Formula	Symmetry	System	Theory	Remark	Result
Ni diffusion along the Σ5 (310)[001] symmetric tilt grain boundary in fcc Cu	-	-	GGA-PBEsol	the same calculation in r2SCAN missed its lab check	energy difference between substitutional Ni and the most stable state of Ni there 0.00 eV; relative energy of the substitutional Ni–vacancy pair on Cu sites, referenced to the most stable Ni state there 0.74 eV; relative energy of the Ni interstitial or interstitialcy, referenced to the most stable Ni state there 0.30 eV
SiHF3_ads on iridium (211)	-	-	r²SCAN+rVV10//rev-vdW-DF2	the same calculation in rev-vdW-DF2 missed its lab check on binding energies	G_ads (harmonic), 10 Pa, 200 °C 0.70 eV; G_ads (harmonic), 10 Pa, 300 °C 0.91 eV; G_ads (harmonic), 10 Pa, 400 °C 1.12 eV
sulfur–krypton neutral-atom pair in isolation	-	lowest-energy electronic state found	scalar-relativistic r²SCAN	-	gap from the lowest to the next electron configuration found with the atoms 0.5 Å apart 0.88 eV; gap from the lowest to the next electron configuration found with the atoms 0.8 Å apart 0.43 eV; gap from the lowest to the next electron configuration found with the atoms 2.2 Å apart 0.74 eV; gap from the lowest to the next electron configuration found with the atoms 2.4 Å apart 0.17 eV; gap from the lowest to the next electron configuration found with the atoms 2.6 Å apart 0.82 eV; gap from the lowest to the next electron configuration found with the atoms 2.8 Å apart 0.56 eV
gaseous CoClBr2	-	name: dibromochlorocobalt	ωB97M-V//ωB97X-D3(BJ)	-	contribution of bromine 4p atomic orbitals to the molecular orbital that loses an electron on vertical ionization 85 %; contribution of chlorine 3p atomic orbitals to the molecular orbital that loses an electron on vertical ionization 14 %; r.m.s. radius of the orbital that loses an electron on vertical ionisation 2.4 angstrom
layered hexagonal GaN co-doped with 4.17 cat% Ca and 2.08 cat% Nb, held flat	-	zero external stress, random alloy modelled by one Ga45Ca2NbN48 SQS	HSE06 on r²SCAN+rVV10 geometries	not checked against measurements	ΔE_VBM with respect to the wurtzite phase (aligned at anion sites) 0.48 eV; LUMO level relative to the wurtzite phase's LUMO, aligned at the anions -0.01 eV
dissociation of gas-phase TeI2⁺ into TeI⁺ and I	-	-	ωB97M-V//ωB97X-D3(BJ)	not checked against measurements	dissociation energy D_0 1.61 eV
H⁺ dissociation from aqueous [MoO3(OH)]⁻ to form [MoO4]²⁻	-	-	ωB97M-V/SMD//B3LYP-D4 with 12 explicit outer waters	this method missed its lab check; the method's mean absolute error on like measurements is 1.6 log units	acid ionization constant (pK_a) at 25 °C 5.1; standard Gibbs free energy change for the reaction at 25 °C 29.2 kJ/mol
gas-phase reaction ScCl2(SH) → ScCl2 + SH	-	-	a collision-limit estimate on ωB97M-V//PBE0-D3(BJ)	not checked against measurements	upper limit of log10 k∞ (k∞ in s⁻¹) at 200 °C -23.9; upper limit of log10 k∞ (k∞ in s⁻¹) at 300 °C -16.7; upper limit of log10 k∞ (k∞ in s⁻¹) at 400 °C -11.7
amorphous SiO2 with 4.1 OH/nm²	-	reaction O-H* + HfCp(OMe)3 → O-Hf(C5H5)(OMe)2* + MeOH (HfCp(OMe)3 = (cyclopentadienyl)trimethoxohafnium), supercell area 1.45 nm², p_gas = 10 Pa	transition-state theory on rev-vdW-DF2//r²SCAN+rVV10	this method missed its lab check on sticking probabilities; one patch of a glass that a learned potential made; the slab has a lower form	log10(r_net / s⁻¹) per site at 150 °C, competing reactions neglected 4.1; log10(r_net / s⁻¹) per site at 250 °C, competing reactions neglected 3.8; log10(r_net / s⁻¹) per site at 350 °C, competing reactions neglected 2.5; log10(r_net / s⁻¹) per site at 450 °C, competing reactions neglected 1.4
zinc-blende GaAs	F-43m	Li on Ga's site, charge -2, atom: As with 3 Ga at 2.40 to 2.41 Å and 1 Li at 2.42 Å, 2.4 Å from the defect	PBEsol ΔSCF on r²SCAN geometries	such values missed their lab check; one k-point can split like atoms by about 0.3 eV	ΔBE(As 3d) vs. defect-free bulk -0.99 eV
a-InGaZnO (In:Ga:Zn = 2:2:1)	-	O atom (bonded to 1 In, 1 Ga and 1 Zn at 1.83 to 2.13 Å), sample 5, generated by quenching, no defect introduced	LAK on r²SCAN geometries	such values missed their lab check; a learned potential made the glass	nuclear quadrupole coupling constant C_Q of ¹⁷O 3.68 MHz
a-InGaZnO (In:Ga:Zn = 4:2:3)	-	O atom (of a hydroxyl; neighbours In at 2.14 Å (which has 5 O), In at 2.22 Å (6 O); H at 0.974 Å; 0.97 Å from the defect) at interstitial H (charge -1; as a hydroxyl; nearest metals In at 2.6 Å, In at 2.7 Å, In at 3.0 Å, Zn at 3.0 Å and In at 3.2 Å)	HSE06 ΔSCF on r²SCAN geometries	a learned potential made the glass; metals trap two of the electrons, and in HSE06 such forms are almost never as stable as charge +1; without the cell's charged background, about 0.2 eV higher per unit of positive charge	core-electron binding energy shift ΔCEBE of O 1s from the O mean in the defect-free film 1.14 eV
LaF3(0001) surface	-	ligand transfer F* + SiCl4 → Cl* + SiFCl3, which hands Cl to a top La atom (originally bonded to 9 F; already with 2 Cl in place of as many F), surface area of 1.33 nm² per cell	HSE06-D3(BJ)//r²SCAN+rVV10	not checked against measurements	pre-reaction adsorption energy, negative for a bound state -0.76 eV
Pca2₁ ZrO2 with 12.5% Ti on the cation sites	-	(001) film, +2% epitaxial strain, one Zr28Ti4O64 SQS supercell	DFT-LDA	not checked against measurements	tr(ε^S)/3 (static, relative) 32.2; out-of-plane static dielectric constant at fixed strain 34.5; ⟨ε∞⟩ 5.72; static dielectric constant along the long a axis at fixed strain 24.8; clamped static relative permittivity along b 37.3; εc at fixed strain (static, polar axis) 34.5
anatase TiO2 co-doped with 1 Ga and 1 V on Ti sites per 8 formula units	-	fully optimized lattice, most stable atomic arrangement found	DFT-LDA	the same calculation in r2SCAN+rVV10 missed its lab check; these methods wrongly put other TiO2 phases below rutile	E − E_rutile 2.5 meV per formula unit
O interstitial near the amorphous HfO2/amorphous InGaZnO4 interface	-	at a depth of 3.9 Å in amorphous HfO2 from interface 1, bonded to 3 Hf + 1 O for q = +2 and to 3 Hf for q = -2	HISS	one site in one model; includes a wider rearrangement of the stack; the defect moves or rebonds away from this site; not converged with the cell's size; its depth differs with its charge; the same calculation in HSE06 missed its lab check	effective correlation energy U for defect charge q = -1 -2.07 eV
reaction Ru(PhEt)(chd)* → Ru(cyclo[CH2CHCHCHCHCH])(PhEt)* + H* on Ru(0001) precovered with 0.6 PhEt per nm²	-	1.59 nm² cell, PhEt: ethylbenzene, chd: 1,3-cyclohexadiene	r²SCAN+rVV10//rev-vdW-DF2	the same calculation in rev-vdW-DF2 missed its lab check on clean surfaces' barriers	intrinsic activation energy of the surface step, from the adsorbed reactant 1.18 eV; change in transition-state energy from the clean surface, with both energies relative to the gas 0.15 eV
amorphous HfO2 with 6.7 OH groups/nm²	-	surface O atom (bonded to H and Hf, and to Hf of the adsorbate; donating an H bond to O; level with the adsorbate-free surface's top heavy atom) beside intact adsorbed Hf(NMe2)4, adsorbed at a surface density of 0.84 × 10¹⁴ per cm²	PBEsol ΔSCF on r²SCAN+rVV10 geometries	its lab check passed, but had no case like this; one small patch, and a learned potential made the glass; at best metastable, as a reacted form is lower; a bond of the surface opens	O 1s BE (vs. E_vac of the adsorbate-free surface, one-point calibration to experiment) 535.46 eV; O 1s relative binding energy (substrate line set to zero) 0.94 eV
In-substituted 3C-SiC (F-43m) at a doping level of 1.5×10²¹ atoms/cm³ (3.12% of C lattice positions)	-	periodic charge-neutral doping, pristine r2SCAN lattice constants, SOC not included	r²SCAN	not checked against measurements	theoretical mean energy of the lowest majority-spin impurity band in the gap (above the valence band edge) 1.28 eV; theoretical bottom of the lowest majority-spin impurity band in the gap (above the valence band edge) 1.13 eV; theoretical top of the lowest majority-spin impurity band in the gap (above the valence band edge) 1.73 eV; filling of the lowest majority-spin dopant-induced band inside the gap 100 %; share on In of the lowest majority-spin impurity band in the gap 31 %; share on In's neighbors of the lowest majority-spin impurity band in the gap 26 %
imidazole adsorbed on TiN(111), with a full layer of O in the places of the next N, and H on one O in three	-	molecular adsorption, coverage 1.08 nm⁻²	rev-vdW-DF2	not checked against measurements; an idealized termination	adsorption energy, negative when adsorption is favourable -0.76 eV
Si0.5Ge0.5(100), with OH on each dimer's Si and H on its Ge, on alternate sides of the row	-	etch step (*Ge)(*GeH)(*Si)Si(OH) + H2O(g) + H2O(g) → (*GeH)(*Si)Si(OH)2 + *GeH + H2O(g) (H2O breaking the Si-Ge back bond, with a second H2O as the proton's relay), at the Si that starts bonded to O at 1.66, Si at 2.36, Ge at 2.39 and Ge at 2.47 Å, whose 2.39 Å bond breaks, 1.22 nm² cell	r²SCAN+rVV10	one random arrangement of the alloy	transition-state imaginary frequency ν‡ (lower limit) 718 cm^-1
gaseous (bis(trimethylsilyl)amido)diethylindium (InEt2(hmds))	-	N atom (bonded to 2 Si and In), free molecule	r²SCAN ΔSCF on r²SCAN+rVV10 geometries	its lab check passed, but lacked some of these elements	N 1s CEBE (vs. vacuum, calibrated to one measured line) 401.53 eV; N 1s XPS peak shift in binding energy, referenced to N with 3 bonded H neighbours in NH3 vapour -3.99 eV; initial-state contribution to the nitrogen 1s chemical shift from nitrogen with 3 bonded hydrogen neighbours in NH3 vapour -1.38 eV; screening contribution to the N 1s binding energy shift with respect to N bound to 3 H atoms in gaseous NH3 -2.61 eV
gas-phase dissociative electron attachment e⁻ + SnH3(OiPr) → SnH2(OiPr) + H⁻	-	-	ωB97M-V//ωB97X-D3(BJ)	not checked against measurements	thermodynamic threshold (T = 0 K) 2.35 eV
oxygen–ruthenium neutral-atom pair in isolation	-	lowest-energy electronic state found	scalar-relativistic r²SCAN	-	HOMO level at 0.15 Å separation -5.94 eV; HOMO level at 0.2 Å separation -3.71 eV; HOMO level at 0.25 Å separation -3.78 eV; HOMO level at 0.3 Å separation -3.98 eV; HOMO level at 0.35 Å separation -4.20 eV; HOMO level at 0.4 Å separation -4.15 eV
a 3-layer stack of MoS2 in AbA BcB CaC stacking	-	sites lettered from the bottom, anions in capitals, doped by two symmetric gates, carriers at 300 K, atoms held fixed, steps are vacuum above minus below, each extrapolated to the plane midway between the outermost atoms	DFT-LDA	the same calculation in r2SCAN+rVV10 missed its lab check	electrostatic potential step at p = 3×10¹³ cm⁻² -110.3 mV; electrostatic potential step at p = 1×10¹³ cm⁻² -147.1 mV; electrostatic potential step at p = 0.3×10¹³ cm⁻² -161.6 mV; potential step ΔV at zero doping -168.1 mV; out-of-plane potential step at electron sheet concentration ns = 0.3×10¹³ cm⁻² -155.9 mV; out-of-plane potential step at electron sheet concentration ns = 1×10¹³ cm⁻² -130.1 mV
4H-silicon carbide	-	O_i–V_Si center, 4H polytype, charge +1, spin 1/2, on the hexagonal site of Si, about Cs symmetry, nucleus: C with 3 Si at 1.84 Å, with the most spin	HSE	a lower, rearranged state exists	isotropic ¹³C hyperfine coupling constant 95.1 MHz; dipolar ¹³C hyperfine coupling constant T (A∥ = a_iso + 2T) 63.1 MHz; integrated spin magnetization in the atom's Voronoi volume 0.713 electrons; PAW-sphere s spin population of the atom 0.026 electrons; net p-electron spin within the atom's projector augmented-wave sphere 0.357 electrons
surface-hydroxylated hexagonal La2O3(0001) with a rearranged, OH-bearing structure, after adsorption of 5.0 × 10¹⁴ HF molecules/cm²	-	surface area of 1.20 nm² per cell	r²SCAN+rVV10	a rebuilt layer, which a real surface needn't reach	mean net Bader charge on added F coordinated to 3 La and lying more than 0.6 Å below at least one of them -0.82 e; mean bond length d_F–La of an added F atom bound to 3 La with at least one of them over 0.6 Å higher than itself 2.537 angstrom
P21/c ZrO2 co-doped with 6.25% Y and 6.25% Gd on the cation sublattice, charge-compensated by vacancies on 3.12% of O sites	-	zero external stress, random alloy modelled by one Zr28Y2Gd2O62 SQS	HSE	-	tr(ε^S)/3 (static, relative) 19.2; lowest principal static κ at fixed strain 16.8; intermediate principal static dielectric constant at constant strain 19.6; maximum principal static dielectric constant, strain-clamped 21.2
gaseous Mo(NtBu)2Cl	-	name: bis(tert-butylimido)chloromolybdenum	ωB97M-V//ωB97X-D3(BJ)	-	contribution of molybdenum 4d atomic orbitals to the molecular orbital that loses an electron on vertical ionization 64 %; contribution of molybdenum 5s atomic orbitals to the molecular orbital that loses an electron on vertical ionization 18 %; contribution of nitrogen 2p atomic orbitals to the molecular orbital that loses an electron on vertical ionization 9 %; r.m.s. radius of the orbital that loses an electron on vertical ionisation 1.5 angstrom
wurtzite AlN with Li on 4.17% of the cation sites and Hf on 8.33% of the cation sites	-	stress-free, one quasi-random Al42Hf4Li2N48 cell	GGA-PBEsol	the same calculation in r2SCAN+rVV10 missed its lab check	squared thickness-mode coupling factor k_t² 11.5 %
boron nitride	F-43m	H_N, 1 × 10²⁰ cm⁻³ defects in the +1 charge state, 1 unpaired electron each, excluding scattering by free carriers	PBEsol (partly with r²SCAN force constants) + T-matrix and Boltzmann transport	the same calculation in r2SCAN missed its lab check on dopants that give free carriers; the defect's scattering is probably a little low; leaves out scattering by the defect's spin or reorientation; from a small supercell, whose images affect the defect strongly	κ_lat(200 K) 504 W m⁻¹ K⁻¹; κ_lat(400 K) 253 W m⁻¹ K⁻¹; κ_lat(600 K) 215 W m⁻¹ K⁻¹
the reaction C2H5* → C2H4* + H* on Co/Si-terminated CoSi2(110)	-	-	harmonic transition-state theory on rev-vdW-DF2	this method missed its lab check on barriers; the barrier may be too low, as DFT didn't follow the whole path	lg(k_fwd/s⁻¹) at 200 °C 6.1; lg(k_fwd/s⁻¹) at 300 °C 7.2; lg(k_fwd/s⁻¹) at 400 °C 8.0; log10 of the reverse rate constant in s⁻¹ at 300 °C, per site at unit coverages 6.2